Crystal & Case & Method & Remark & Result \\
\hline
loss of one H atom from adsorbed CHCHCCH to the Ru(10-11) surface, leaving CHCCHC* and H* & - & optB88-vdW//rev-vdW-DF2 & the same calculation in rev-vdW-DF2 missed its lab check & energy barrier for the surface reaction from the adsorbed initial state 0.54 eV \\
reaction O2* → 2 O* on Mo/Si-terminated tetragonal MoSi2(110) & - & r2SCAN+rVV10//rev-vdW-DF2 & the same calculation in rev-vdW-DF2 missed its lab check; it probably has a faster way to split; the saddle is mainly another motion than the bond's breaking & energy barrier for the surface reaction from the adsorbed initial state 0.14 eV; transition-state level on the energy profile, with the gas-phase reactant as zero -2.56 eV \\
the reaction O2* → 2 O* on Rh(111) precovered with 6.0 CO per nm² & 1.01 nm² cell & r2SCAN+rVV10//rev-vdW-DF2 & the same calculation in rev-vdW-DF2 missed its lab check on clean surfaces' barriers; the slab's lower magnetic state isn't used & energy barrier for the surface reaction from the adsorbed initial state 0.24 eV; reverse activation barrier from the separately adsorbed products 2.67 eV; difference in gas-referenced transition-state energy between the covered and clean surfaces (covered − clean) 0.31 eV \\
loss of one H atom from adsorbed CCHCHCHCCC to the Mo(110) surface, leaving CCCHCHCCC* and H* & - & rev-vdW-DF2 & this method missed its lab check; the barrier may be far too high, as the path may not begin at the reactant's lowest pose & energy barrier for the surface reaction from the adsorbed initial state 0.51 eV \\
reaction Mo((CH3)3CNH)((CH3)3CN)(NH2)* → Mo((CH3)3CNH2)((CH3)3CN)(NH)* on Mo/N-terminated β-Mo2N(001) & - & r2SCAN+rVV10//rev-vdW-DF2 & the same calculation in rev-vdW-DF2 missed its lab check; the program warned about an electronic state & energy barrier for the surface reaction from the adsorbed initial state 1.57 eV \\
dissociation of adsorbed SiBrCl2 into adsorbed SiBrCl and adsorbed Cl on the Si-terminated (021) surface of C49-TiSi2 (indexed with a < c < b) & - & r2SCAN+rVV10//rev-vdW-DF2 & the same calculation in rev-vdW-DF2 missed its lab check; the saddle has no imaginary mode on a rigid slab; the barrier may be too low, as DFT didn't follow the whole path & energy barrier for the surface reaction from the adsorbed initial state 0.58 eV \\
the reaction CH2NH* → CH2N* + H* on Ni/Si-terminated NiSi(111) & - & RPBE//rev-vdW-DF2 & - & energy barrier for the surface reaction from the adsorbed initial state 1.51 eV; transition-state level on the energy profile, with the gas-phase reactant as zero -0.19 eV \\
the reaction cyclo[C(CH3)N(CH3)SiHN(CH3)]* → SiHN(C(CH3)(NCH3))(CH3)* on Ir(111) & - & rev-vdW-DF2 & this method missed its lab check & energy barrier for the surface reaction from the adsorbed initial state 0.82 eV \\
surface reaction AlH(CH3)2I_ads → AlH(CH3)I_ads + CH3_ads on Al3Ta(110), Al termination & - & RPBE//rev-vdW-DF2 & - & energy barrier for the surface reaction from the adsorbed initial state 1.04 eV \\